Calculated properties

compound & theory & ΔE vs. initial structure [eV] \\
\hline
Si: silicon with 1 F and 1 Sn added, and 3 Si removed, in charge state −1, structure 1486ff & PBEsol & -1.23 \\
TiN: the TiN(001) surface with 2 O and 1 H added, and 1 N removed, structure 5b3687 & PBEsol & 0.39 \\
Ru: the Ru(0001) surface with 4 N added, structure 92b46c & PBEsol & -0.76 \\
SiC: 4H-SiC with 2 N added and 3 C removed, in charge state +2, structure 82772c & r²SCAN & -0.37 \\
AlN: AlN with 1 C and 2 O added, and 2 N removed, structure c5cc3f & PBEsol & -0.45 \\
Al2O3: α-Al2O3 with 1 Ga and 1 O added, and 1 Al removed, structure bb6ce8 & PBEsol & -0.38 \\
MoSe2: monolayer MoSe2 with 1 F, 2 Mo, 1 O and 2 H added, structure 4ea026 & r²SCAN & -1.26 \\
MgO: MgO with 1 C, 2 O, 1 Ti and 1 H added, and 1 Mg removed, in charge state +1, structure 07606b & PBEsol & -10.36 \\
In2O3: In2O3 with 1 Al, 1 N and 2 H added, and 1 In removed, in charge state −1, structure 53b12b & PBEsol & -1.89 \\
MoS2: monolayer MoS2 with 1 Cl and 1 H added, and 1 S removed, structure daf1de & PBEsol & -0.24 \\
ZrO2: monoclinic ZrO2 with 1 N and 3 H added, and 2 O removed, in charge state +2, structure fb589f & PBEsol & -4.30 \\
SiO2: α-quartz with 1 C, 1 Na and 1 O added, in charge state +1, structure 17393e & r²SCAN & -0.06 \\